Q: What does transition-state theory on rev-vdW-DF2//r2SCAN+rVV10 (no better than guessing on published processes) give for the initial uptake of bis(ethylcyclopentadienyl)ruthenium after the inhibitor acetic acid (100 Pa; a full layer wherever it stays) on Ru(0001) (bare) vs. β-Si3N4(0001) (OH: 6.0 nm⁻², NH: 6.0 nm⁻²) (p_precursor = 10 Pa) (remark: this method missed its lab check on sticking probabilities; first steps on ideal surfaces, not a film's selectivity; the slab has a lower form; this approach missed its lab check on selectivity; uptake on Ru(0001) is rough)?
A: The lg of the uptake rate on Ru(0001) relative to that on hydroxylated Si3N4, at 150 °C is -21.3, the lg of the uptake rate on Ru(0001) relative to that on hydroxylated Si3N4, at 250 °C is -18.6 and the lg of the uptake rate on Ru(0001) relative to that on hydroxylated Si3N4, at 350 °C is -16.6.

Task: estimate the DFT-r2SCAN result for an added Nb atom (bonded to 5 O at 2.02 to 2.15 Å and 1 Mo at 3.13 Å; 2.1 Å into the amorphous Al2O3 from the electrode's outer plane) at Nb on Al's site (2.1 Å into the amorphous Al2O3 from the electrode's outer plane) in a stack of Mo(110)/a-Al2O3/Mo(110) stack with 6.2 extra O atoms per nm² (remark: one small model of the interface; the stack has a lower, rebuilt form).
Answer: Bader charge on Nb in the ground state 2.04 e and increase in electron population on the core-hole atom from states within about 1 eV of the Fermi energy 0.77

Task: estimate the transition-state theory on HSE06-D3(BJ)//r2SCAN+rVV10 result for the reaction H* + H* → H2(g) (recombinative desorption) at neighbouring atoms of two dimers in one row (Ge-H and Ge-H) on otherwise clean 2×1-reconstructed Ge(001) with the first atom's dimer partner replaced by one P atom (2.56 nm² slab cell) (remark: r2SCAN+rVV10 missed its lab check on barriers).
Answer: log10(k/s⁻¹) at 300 °C -1.1, log10(k/s⁻¹) at 400 °C 1.1 and log10(k/s⁻¹) at 500 °C 2.7

Q: What does r2SCAN ΔSCF on r2SCAN+rVV10 geometries give for a C atom (in C2H5S; bonded to 2 H, C and S) of reacted EtSH (split into C2H5S (on Si) and H (on Si)) on clean Si(100)-p(2×2) surface with asymmetric dimers (adsorbate coverage of 0.85 per nm²) (remark: not checked against measurements; other products may be lower)?
A: The core-level C 1s binding-energy shift (relative to C bonded to 2 H, C and S in gaseous EtSH) is -1.35 eV, the initial-state part of the C 1s shift (relative to C bonded to 2 H, C and S in gaseous EtSH) is 0.64 eV and the final-state (screening) part of the C 1s shift (relative to C bonded to 2 H, C and S in gaseous EtSH) is -1.99 eV.

Task: estimate the r2SCAN with HSE06 band edges result for vanadium at a substitutional site in cubic diamond (C) (Δμ_i = 0 for all elements, relative to the elemental phases) (remark: not converged with the cell's size; not checked against measurements).
Answer: energy of defect formation with the Fermi level at the gap centre 8.56 eV and defect charge state q (E_F at midgap) 0.00 e

Task: estimate the r2SCAN on HSE06 geometries result for interstitial N in wurtzite GaN (space group P63mc) (charge +2, spin 1/2, about C1 symmetry, nucleus: N with 4 Ga at 1.88 to 1.96 Å, 3.69 Å from the atom with the most spin).
Answer: ¹⁴N quadrupole coupling constant e²qQ/h 0.58 MHz and net unpaired spin inside the atomic Voronoi polyhedron 0.028 electrons

Task: estimate the ωB97X-D3(BJ) result for the prereaction complex for the ligand exchange MoO2Br2(g) + AlI3(g) → MoO2BrI(g) + AlBrI2(g) (2S+1 = 1).
Answer: length of the Mo–Br bond that is cleaved in the reaction 2.37 Å, Mayer bond order of the Mo–Br bond broken in the reaction 1.17, length of the Al–I bond that is cleaved in the reaction 2.53 Å, Mayer bond order of the Al–I bond broken in the reaction 0.80, distance between the Mo and I atoms that become bonded in the reaction 3.13 Å and Mayer bond order (MBO) of the Mo–I bond created during the reaction 0.49

Task: estimate the r2SCAN+rVV10 result for one lithium atom on an unsupported 1H-WS2 monolayer with two neighbouring sulfur vacancies on the upper side (remark: this method missed its lab check).
Answer: binding energy at the most stable site, relative to the free atom (positive = bound) 2.49 eV, energy of the transition state for crossing the sheet, with the free atom as zero 2.84 eV, ΔE at the most stable site vs. bulk Li -0.87 eV, energy of the penetration transition state referenced to bulk Li 4.46 eV, lowest-energy-site energy with respect to an adatom on the pristine monolayer -1.05 eV and relative energy of the pass-through transition state (zero: adatom on pristine sheet) 4.28 eV

Q: What does r2SCAN+rVV10 + harmonic transition-state theory on rescaled r2SCAN geometries and vibrations give for migration of the iodine interstitial in Al3Sc (space group Pm-3m, #221) (in its equilibrium configuration I kicks out a host Al atom and occupies its site) (remark: not checked against measurements; the small cell strains the interstitial, raising its energy; the small cell strains the saddle, raising its energy; most of the impurity would be trapped at vacancies, so a measured diffusivity would be lower)?
A: The log10 of the diffusion coefficient in m²/s at 100 °C is -25.2, the log10 of the diffusion coefficient in m²/s at 400 °C is -17.1, the log10 of the diffusion coefficient in m²/s at 800 °C is -13.3, the diffusion E_a (local Arrhenius slope, 400 °C) is 1.35 eV and the log10 D_0 (D_0 in m²/s, T = 400 °C) is -6.9.

Task: estimate the PBE0-D3(BJ)//ωB97X-D3(BJ) result for gaseous GeF(OH) (name: fluoro(hydroxo)germanium) (remark: not checked against measurements).
Answer: VIE 11.02 eV, adiabatic ionization potential 10.46 eV, vertical first electron affinity 0.26 eV, adiabatic electron affinity (AEA) 0.46 eV and first VDE of the corresponding monoanion 0.62 eV

Task: estimate the DFT-HSE06 result for a manganese-on-zirconium substitution (Mn_Zr) in monoclinic O2Zr (space group P2_1/c, #14) (lowest-energy structure taken separately for each charge) (remark: the supercell may bias an open shell's anisotropy; not checked against measurements).
Answer: P_min (q = 0), lowest principal value of the elastic dipole tensor P_ij (P > 0 for expansion) -17.1 eV, middle principal value of the elastic dipole tensor P_ij at q = 0 (positive = expands the crystal) -7.3 eV and highest principal component of the elastic dipole tensor, P_max (charge state 0, positive for expansion of the host) -1.8 eV

Q: What does r2SCAN+rVV10 give for OH-terminated a-InGaZnO4 with 3.4 HCl/nm² adsorbed (rearranged structure) (lateral cell area of 1.16 nm²) (remark: a rebuilt layer, which a real surface needn't reach; from a provisional projection; one patch of a glass that a learned potential made)?
A: The mean ICOHP for H-O pairs where the added H binds to 1 O is -8.88 eV and the ICOBI_avg (H–O) for added H with 1 H–O bonds is 0.70.

Q: What does r2SCAN+rVV10 give for MoF6 adsorbed on pristine Ru(0001) (lateral cell area: 1.01 nm²)?
A: The energy of molecular adsorption, with negative values meaning bound is -2.33 eV.

Q: What does DFT (LDA) give for the 8-formula-unit CaTiO3 perovskite supercell with 4 Sn substituted for Ti (stress-free P1 structure, one SQS configuration, axes of the pseudocubic cell with a ≤ b ≤ c) (remark: not checked against measurements)?
A: The lattice constant a is 3.825 Å, the b-axis lattice constant is 3.851 Å, the unit-cell edge length c is 3.852 Å, the volume per f.u. is 56.71 Å³, the avg. ∠M–X–M (X = anion linking MX₆ octahedra) is 148.6 deg and the maximum lattice angle deviation from 90° is 1.7 deg.

Task: estimate the r2SCAN + Landauer transport result for the CsCl-type NiAl(110) / CsCl-type IrAl(110) junction (listed from the bottom up, strained by up to 2.3%, close-packed rows parallel) (remark: this method missed its lab check on sharp joins of pure metals; an idealized interface).
Answer: areal resistance 4.22 fΩ m², ⟨R⟩ for electrons incident from the bottom NiAl 84.0 %, mean interface reflection probability for electrons from the upper IrAl 51.9 % and Landauer–Büttiker conductance per unit area 0.1610 ×10¹⁵ S/m²

Q: What does DFT-r2SCAN give for the 30° partial dislocation of Shockley type in AlAs (space group F-43m, #216) (Burgers vector 1/6⟨112⟩, line along ⟨110⟩, glide plane (111), core structure: glide set, with its core atoms paired along the line, dipole array with cores 19 Å apart) (remark: not checked against measurements)?
A: The smallest bond angle in the arsenic-core dislocation structure is 91 deg, the maximum bond angle at the As core is 125 deg, the min. ΔV_Voronoi/V_bulk, As core is -5.0 % and the max[(V_Voronoi − V_bulk)/V_bulk] over atoms at the As core is 7.8 %.

Task: estimate the DFT-r2SCAN result for yttrium at a substitutional site (Y_Cu) in Cu (space group Fm-3m, #225) (remark: the same calculation in PBEsol missed its lab check).
Answer: principal value of the isotropic elastic dipole tensor, P (positive = expansive) 17.0 eV

Q: What does ωB97X-D3(BJ) give for gaseous MoFCl5 (name: pentachlorofluoromolybdenum)?
A: The widest Cl–Mo–F angle is 180 deg.

Task: estimate the optB88-vdW//rev-vdW-DF2 result for dissociation of adsorbed Al(Me-amd)(C2H5)2 into adsorbed Al(C2H5)2 and adsorbed Me-amd on the Al/Co-terminated (110) surface of CoAl (Me-amd: N,N'-dimethylacetamidinate) (remark: the same calculation in rev-vdW-DF2 missed its lab check).
Answer: reaction barrier measured from the adsorbed reactant 0.09 eV and transition-state level on the energy profile, with the gas-phase reactant as zero -1.84 eV

Q: What does DFT-r2SCAN give for interstitial carbon (C_i) in monoclinic HfO2 (charge state +2) (remark: such values missed their lab check)?
A: The defect-induced change in the 1s binding energy of one oxygen atom 2.9 Å from the center of the defect (initial-state model, relative to the perfect crystal) is 0.31 eV, the defect-induced change in the 1s binding energy of one oxygen atom 3.1 Å from the center of the defect (initial-state model, relative to the perfect crystal) is 0.51 eV, the initial-state O 1s core-level binding-energy shift relative to the perfect crystal (single atom 3.2 Å from the defect center, lower value of the 2 inequivalent sites at that distance) is 0.53 eV, the initial-state O 1s core-level shift (CLS, binding-energy scale) from pristine bulk for one atom in the shell 3.2 Å from the defect center, higher in value of the shell's 2 site classes is 0.67 eV, the defect-induced change in the 1s binding energy of one oxygen atom 3.4 Å from the center of the defect (initial-state model, relative to the perfect crystal) is 0.74 eV and the defect-induced change in the 1s binding energy of one oxygen atom 4.1 Å from the center of the defect (initial-state model, relative to the perfect crystal) is 0.72 eV.

Task: estimate the r2SCAN + T-matrix and Boltzmann transport result for an iridium-on-carbon substitution (Ir_C) in 3C-CSi (space group F-43m, #216) (+1 charge state, 1 × 10²⁰ defects per cm³, excluding phonon scattering by free carriers) (remark: this method missed its lab check on dopants that give free carriers; the defect's scattering is probably a little low).
Answer: mean phonon-defect scattering rate τ⁻¹ at a frequency of 2 THz 10 ns⁻¹, mean phonon-defect scattering rate τ⁻¹ at a frequency of 3 THz 1200 ns⁻¹, mean phonon-defect scattering rate τ⁻¹ at a frequency of 4 THz 61 ns⁻¹, mean phonon-defect scattering rate τ⁻¹ at a frequency of 6 THz 40 ns⁻¹, mean phonon-defect scattering rate τ⁻¹ at a frequency of 8 THz 100 ns⁻¹ and mean phonon-defect scattering rate τ⁻¹ at a frequency of 12 THz 110 ns⁻¹

Task: estimate the DFT-r2SCAN result for a free-standing 1.98 nm diameter [110] nanowire of Al (space group Fm-3m) (55 atoms per repeat, 300 K, current along the wire) (remark: not checked against measurements).
Answer: Sharvin conductance at a Fermi-level offset of -0.2 eV 34.8 G₀, Sharvin conductance at a Fermi-level offset of -0.1 eV 34.7 G₀, Sharvin conductance at a Fermi-level offset of +0.1 eV 35.9 G₀ and Sharvin conductance at a Fermi-level offset of +0.2 eV 38.7 G₀

Task: estimate the r2SCAN+rVV10//rev-vdW-DF2 result for the reaction Mo(N(CH3)2)2(NH3)* → Mo(N(CH3)2)(NH3)* + N(CH3)2* on Mo/N-terminated β-Mo2N(001) (remark: this method puts whole depositions too far uphill).
Answer: reaction energy with each species adsorbed separately 0.86 eV

Q: What does r2SCAN+rVV10 give for the reaction Si-O + H2 → Si-H + H-O of one molecule with one Si-O bond in CH2-bridged OSG (SiCOH) with CH2 at 25% of the bridging sites (modeled as Si32C16O48H32) (state: reactant complex, site: one bond picked for low E_TS, r = 1.63 Å, attacked Si coordination: 3 O + 1 C, leaving O coordination: 2 Si at 127° to the bond) (remark: the glass is a bond-switching model)?
A: The interatomic distance from the attacked Si center to the leaving-group O is 1.63 Å, the interatomic distance from the attacked Si center to the attacking H of the reacting molecule is 4.03 Å, the internuclear distance r between the attacking and transferred H atoms of the molecule is 0.75 Å and the leaving O–transferred H separation is 3.41 Å.